First-principles data

At the RPBE level, Mo diffusion along the Σ7 (21-30)[0001] symmetric tilt grain boundary in hcp Ru (remark: the same calculation in r2SCAN missed its lab check) shows an energy difference between substitutional Mo and the most stable state of Mo there of 0.00 eV, an energy difference between the substitutional Mo–vacancy pair on Ru sites and the most stable state of Mo there of 1.17 eV and an energy difference between the Mo interstitial or interstitialcy and the most stable state of Mo there of 1.21 eV.
According to RPBE, Mo diffusion along the coincidence-site-lattice interface between Rh(111) and Al-terminated α-Al2O3(0001) (lattices matched 3:1 by surface cells, in-plane rotation 30°, Al2O3 lattice strained to fit by -2.2% and -2.2%) (remark: the same calculation in r2SCAN missed its lab check; an idealized interface; the cell's two interfaces act on each other across the thin layer) has an energy difference between substitutional Mo and the most stable state of Mo there of 0.00 eV and an energy difference between the substitutional Mo–vacancy pair on Rh sites and the most stable state of Mo there of 0.68 eV.